{"formula": "β-Si3N4 (0001) facet functionalized with NH2 at 6.0/nm² and NH at 6.0/nm²", "case": "surface N atom (bonded to H and Si, and to Si of the adsorbate; accepting an H bond from N, donating an H bond to N; level with the adsorbate-free surface's top heavy atom) beside the adsorbed product of the step N-SiH(NMe2)2* + H → N-SiH(NMe2)* + HNMe2 (earlier: SiH(NMe2)3 binds at N-H and loses NMe2 as HNMe2), at a coverage of 0.67/nm²", "xc": "HSE06 ΔSCF on r2SCAN+rVV10 geometries", "remark": "its lab check passed, but had no case like this; the product may have lower forms", "N 1s binding energy (referenced to the vacuum level of the adsorbate-free surface, calibrated to one measured line) [eV]": 401.34, "N 1s chemical shift referenced to the substrate's own N 1s line [eV]": 0.90}
{"formula": "a-InGaZnO4 with OH coverage of 6.9 nm⁻²", "case": "N atom (bonded to 2 C and Hf, and to Ga of the surface) of intact adsorbed Hf(NEtMe)4, at a coverage of 0.43/nm²", "xc": "HSE06 ΔSCF on r2SCAN+rVV10 geometries", "remark": "its lab check passed, but had no case like this; one small patch, and a learned potential made the glass; the surface is metastable, as it has a lower form; at best metastable, as a reacted form is lower", "N 1s binding energy (referenced to the vacuum level of the adsorbate-free surface, calibrated to one measured line) [eV]": 403.41}
{"formula": "α-cristobalite SiO2(101) with 4.9 single silanols per nm²", "case": "N atom (in C2H7GaN; bonded to 2 H and Ga; accepting an H bond from O) of the adsorbed product of the step O-GaEt2* + NH3 → O-GaEt(NH2)* + C2H6 (earlier: GaEt3 binds at O-H and loses Et as C2H6), coverage 0.61 per nm²", "xc": "r2SCAN ΔSCF on r2SCAN+rVV10 geometries", "remark": "its lab check passed, but had no case like this; the product may have lower forms", "N 1s binding energy (referenced to the vacuum level of the adsorbate-free surface, calibrated to one measured line) [eV]": 404.37}
{"formula": "NH-terminated TiN(111) (1 ML of NH on the sites of the next N layer)", "case": "surface N atom (bonded to H and 3 Ti, and to Mg of the adsorbate; 0.1 Å above the adsorbate-free surface's top heavy atom; one of 2 alike) beside the adsorbed product of the step N-H* + MgCp2 → N-Mg(C5H5)* + CpH, at a coverage of 1.08/nm²", "xc": "RPBE ΔSCF on r2SCAN+rVV10 geometries", "remark": "its lab check passed, but had no case like this; an idealized termination; the product may have lower forms", "N 1s binding energy (referenced to the Fermi level, calibrated to one measured line) [eV]": 396.83, "N 1s chemical shift referenced to the substrate's own N 1s line [eV]": -0.39}
{"formula": "OH/H-terminated Si(100)-(2×1) (one of each per dimer, all OH on the same side of the dimer row)", "case": "N atom (in a molecule with no bond to the surface; bonded to C and N; accepting an H bond from O) of intact adsorbed 1,2,4-triazole, at a coverage of 0.85/nm²", "xc": "r2SCAN ΔSCF on r2SCAN+rVV10 geometries", "remark": "the surface is metastable, as it has a lower form", "N 1s binding energy (referenced to the vacuum level of the adsorbate-free surface, calibrated to one measured line) [eV]": 404.65}
{"formula": "bare cubic TaN(100), distorted", "case": "N atom (bonded to 2 C and Hf, and to Ta of the surface; N-C 1.47 to 1.49 Å, N-Hf 2.28 Å, N-surface Ta 2.32 Å; one of 2 alike) of intact adsorbed Hf(NEtMe)4, coverage 0.65 per nm²", "xc": "r2SCAN ΔSCF on r2SCAN+rVV10 geometries", "remark": "its lab check passed, but had no case like this; the thin slab distorts; the surface is metastable, as it has a lower form; the slab is probably too thin, so it may be 0.4 eV off; the hole is probably overscreened in this small cell", "N 1s binding energy (referenced to the Fermi level, calibrated to one measured line) [eV]": 399.21, "N 1s chemical shift referenced to the substrate's own N 1s line [eV]": 0.79, "final-state component of the N 1s CLS (referenced to the substrate line) [eV]": 1.20}
{"formula": "Ir(111) with one fcc-bound O atom per four top-layer Ir atoms (2×2 periodicity)", "case": "N atom (bonded to H and 2 C, and to Ir of the surface) of intact adsorbed HNEtMe, at a coverage of 0.98/nm²", "xc": "RPBE ΔSCF on r2SCAN+rVV10 geometries", "remark": "its lab check passed, but had no case like this", "N 1s binding energy (referenced to the Fermi level, calibrated to one measured line) [eV]": 399.74}
{"formula": "hydroxylated (-111) face of monoclinic-phase HfO2 bearing 2.3 terminal and 2.3 bridging OH groups per square nanometer", "case": "N atom (bonded to 2 C and Al) of intact adsorbed Al(NMe2)3, at a coverage of 0.76/nm²", "xc": "PBEsol ΔSCF on r2SCAN+rVV10 geometries", "remark": "its lab check passed, but had no case like this", "N 1s binding energy (referenced to the vacuum level of the adsorbate-free surface, calibrated to one measured line) [eV]": 402.31}